Computed values

Within scalar-relativistic r²SCAN, an isolated system of one neutral bromine atom and one neutral thallium atom (lowest-lying state found, measured from the free-atom dissociation limit) (remark: not checked against measurements) is found to have an interaction energy (0.8 Å apart) of 638.9 eV, an interaction energy (0.9 Å apart) of 393.3 eV and an interaction energy (1 Å apart) of 245.3 eV.

an isolated system of one neutral boron atom and one neutral indium atom (lowest-lying state found, measured from the free-atom dissociation limit) was studied in scalar-relativistic ωB97M-V (remark: not checked against measurements), where its interaction energy (1.5 Å apart) equals 4.780 eV, its interaction energy (1.6 Å apart) equals 2.505 eV, its interaction energy (1.8 Å apart) equals -0.063 eV and its interaction energy (2 Å apart) equals -1.087 eV.

Within scalar-relativistic MP2, an isolated pair of neutral Rb and Pt atoms (lowest electronic state found, relative to the separate atoms) (remark: not checked against measurements; lacks spin-orbit coupling, which matters here) is found to have an interaction energy (1.8 Å apart) of 3.026 eV, an interaction energy (2 Å apart) of -0.559 eV and an interaction energy (2.2 Å apart) of -1.827 eV.

Within scalar-relativistic ωB97M-V, an isolated system of one neutral sodium atom and one neutral iodine atom (lowest-lying state found, measured from the free-atom dissociation limit) (remark: not checked against measurements) is found to have an interaction energy (1.1 Å apart) of 65.32 eV, an interaction energy (1.2 Å apart) of 43.70 eV, an interaction energy (1.3 Å apart) of 29.93 eV, an interaction energy (1.4 Å apart) of 20.71 eV, an interaction energy (1.5 Å apart) of 14.22 eV and an interaction energy (1.6 Å apart) of 9.446 eV.